(110) orthorhombic SnPtSe<sub>4</sub> surface in Imma, 10.9 Å film by DFT-PBE -> ionization potential (IP) 5.51 eV